rev-vdW-DF2 gives the band of the C-H stretch of CH3 bonded to N (the lower in wavenumber of 2 such; one mode per cell) at the reacting site after the step La-O-H* + Hf(NMe2)4 → La-O-Hf(NMe2)3* + HNMe2 (earlier: LaCp3 binds at O-H and loses Cp as CpH, then H2O replaces the grafted group's Cp with OH, releasing CpH (twice)) on (101) surface of α-cristobalite SiO₂ with 4.9 Q³ silanols/nm² (slab model with a cell area of 1.6 nm²) (remark: such values missed their lab check in r2SCAN+rVV10; other bonds also changed, which the equation doesn't show; the product may have lower forms) a wave number (harmonic) of 2828 1/cm.

rev-vdW-DF2 predicts that the band of the C-C stretch of CH bonded to two C and Ru (mixed with the bend of CH bonded to two C and Ru; the higher in wavenumber of 2 such; 2 modes per cell) at the reacting site after the step O-H* + RuCp2 → O-Ru(C5H5)* + CpH on hydroxylated m-HfO₂(1̄11) with 2.3 terminal and 2.3 bridging OH groups per nm² (slab model with a cell area of 1.3 nm²) (remark: such values missed their lab check in r2SCAN+rVV10; the product may have lower forms) has an intensity-weighted mean harmonic frequency of 1343 1/cm.

r2SCAN predicts that substitutional N paired with substitutional C in α-germanium (at the measured lattice, charge -1, C3v symmetry, local vibrational mode: the 3rd highest of 3, shared by the defect's N and C) (remark: a nearby empty level may soften the modes too much; the cell may be too small) has a wave number within the harmonic approximation of 310 1/cm, a harmonic wavenumber for a supercell of 64 lattice sites with single-k-point sampling of 314 1/cm, a harmonic frequency with ¹³C substituted for ¹²C at the defect C atom of 306 1/cm and a harmonic wavenumber after ¹⁴N → ¹⁵N isotopic substitution at the defect N atom of 309 1/cm.

PBEsol predicts that the band of the symmetric Ge-H stretch of GeH3 bonded to Ge (one mode per cell) at the reacting site after the step Ge2H6(g) → Ge2H5* + H* (at two bonded surface atoms (bare Si and bare Si)) on otherwise H-terminated Si(110) (slab model with a cell area of 1.3 nm²) (remark: the product may have lower forms) has a wave number (harmonic) of 2069 1/cm.